Simulation summary

formula; space group; system; theory; remark; net magnetization [μB per atom]; observed
intermetallic Co2FeAl; Cmmm, orthorhombic; Cmmm site ordering, fraction of unlike pairs = 67%; MS2; -; 1.25; Co2FeAl (Heusler, Fm-3m): saturation moment per atom 1.3 μB (polycrystal, 4.2 K, SQUID magnetometry)
manganese telluride MnTe; P63/mmc, hexagonal; +2% strain along [11-20], no Poisson relaxation; HSEsol; not the ground state; 2.32; -
intermetallic TiNbW2Co8; P3m1, trigonal; -; vdW-DF-cx; -; 0.10; -
ordered CoGe0.4Si0.6; P4/mmm, tetragonal; (001) in-plane biaxial strain of +2.25%, no out-of-plane cell relaxation; GGA-PBEsol; -; 0.29; -
GeCo; Pm-3m, cubic; spins antiparallel between neighbouring (111) planes; DFT-LDA; -; 0.00; -
bcc Ir; -; -; AM05; -; 0.53; -
cubic GaV4S8; -; -; LDA (VWN); -; 0.00; saturation moment per atom 0.062 μB
SmOCl; P4/nmm; +1.6% biaxial strain in the (110) plane, other dimensions held; HSE; -; 1.67; -
magnesium nickel titanium oxide MgNiTi2O6; R3, rhombohedral; (0001) in-plane biaxial strain of +2%, no out-of-plane cell relaxation; GGA-PBEsol; -; 0.20; -
Ni; -; -; SCAN; -; 0.75; saturation moment per atom 0.61 μB (fcc)
intermetallic NbCoAl2; P4/mmm, tetragonal; spins antiparallel between neighbouring (100) planes; GGA-PBEsol; -; 0.00; -
hexagonal Gd2O3; P-3m1; +2% biaxial strain in the (0001) plane; HSE; -; 2.80; -
intermetallic MnFe4; I4/mmm, tetragonal; (001) in-plane biaxial strain of +2%, no out-of-plane cell relaxation; SCAN; -; 2.84; -
cesium potassium cobalt oxide Cs2K4Co2O5; P42/mnm, tetragonal; -; PBE+U; -; 0.00; -
K2Fe3Ge5O14; P-1; -; r²SCAN; -; 0.17; -
tungsten rhenium selenide WReSe4; P-6m2, hexagonal; -; r2SCAN+rVV10; -; 0.17; -